[HISS] orthorhombic SrCuO2, ε_[010] = -2%, uniaxial: net magnetization = 0.25 Bohr magnetons per atom
[AM05] FeIr2 (No. 164), parallel spin alignment: net magnetization = 0.77 Bohr magnetons per atom
[GGA-PBEsol] FePtPd2 (No. 156): net magnetization = 0.92 Bohr magnetons per atom
[HSE] C14H14NiO16 (No. 2): net magnetization = 0.04 Bohr magnetons per atom
[TM] MnIr2Ge (No. 225), lattice parameters set to ZnIr2Ge values: net magnetization = 1.25 Bohr magnetons per atom
[GGA-PBEsol] U2Ni3Al (P63/mmc), +2.4% uniaxial strain along [11-20]: net magnetization = 0.38 Bohr magnetons per atom
[PBEsol+SOC] MnIn2Al6 (No. 190): net magnetization = 0.33 Bohr magnetons per atom
[HSE] MnGa4 (No. 229), under +1.5% shear between [110] and [001] (remark: not the ground state): net magnetization = 0.20 Bohr magnetons per atom
[r²SCAN+D3(BJ)] AuCoCl3 (No. 36): net magnetization = 0.60 Bohr magnetons per atom
[r²SCAN] CsVAs2O7 (C2): net magnetization = 0.18 Bohr magnetons per atom
[BEEF-vdW] CrAu4Mg3 (No. 139) (remark: not the ground state): net magnetization = 0.53 Bohr magnetons per atom
[r²SCAN] Y3Ni2MnAl3 (P-62m), spins parallel: net magnetization = 0.39 Bohr magnetons per atom
[GGA-PBEsol] NbFe2Pd8 (No. 12): net magnetization = 0.63 Bohr magnetons per atom
[HSE] Rb3CrTe4 (I-43m), -1.5% biaxial strain in the (001) plane, other dimensions held: net magnetization = 0.12 Bohr magnetons per atom
[r²SCAN] Mn2Au4Zn3 (No. 12): net magnetization = 0.96 Bohr magnetons per atom
[r²SCAN] LaRuMnSi2 (No. 5): net magnetization = 0.62 Bohr magnetons per atom
[HSE12s] LaCeCu2Si2 (No. 187): net magnetization = 0.17 Bohr magnetons per atom
[SOGGA] RuPt6Ni (P4/mmm), on the lattice of RuIr6Ni (remark: doubtful): net magnetization = 0.08 Bohr magnetons per atom
[TM] CrNi3 (No. 47) (remark: doubtful): net magnetization = 0.26 Bohr magnetons per atom
[HSE] Li5MnPt6 (Immm), spins alternating (110) planes: net magnetization = 0.00 Bohr magnetons per atom
[SCAN] Ca2MnBr6 (No. 148): net magnetization = 0.56 Bohr magnetons per atom
[DFT-LDA] Ag2Cr2TiSe6 (No. 162): net magnetization = 0.52 Bohr magnetons per atom
[r²SCAN] Ta3VMn4Co8 (No. 221): net magnetization = 1.50 Bohr magnetons per atom
[GGA-PBEsol] Ba2UCrO6 (No. 225): net magnetization = 0.40 Bohr magnetons per atom
[r²SCAN-L] hcp Ni (No. 194), ε_[0001] = +1.5%, uniaxial: net magnetization = 0.65 Bohr magnetons per atom [measured: unstrained Ni (fcc): saturation moment per atom = 0.62 μB (total moment, extrapolated to 0 K, spontaneous magnetisation)]
[SOGGA] TiAlSe3 (Pnma): net magnetization = 0.20 Bohr magnetons per atom
[r²SCAN] CrBiSe2 (No. 166): net magnetization = 0.00 Bohr magnetons per atom
[r²SCAN] Ni6ZnPb (No. 187): net magnetization = 0.21 Bohr magnetons per atom
[DFT-LDA] K2UF6 (P-62m): net magnetization = 0.22 Bohr magnetons per atom
[DFT-LDA] SrCuMnGe2 (No. 5) (remark: not the ground state): net magnetization = 0.43 Bohr magnetons per atom
[r²SCAN] Co2Pt2Ni (Imm2): net magnetization = 1.06 Bohr magnetons per atom
[r²SCAN] Cs3NiO2 (No. 136): net magnetization = 0.17 Bohr magnetons per atom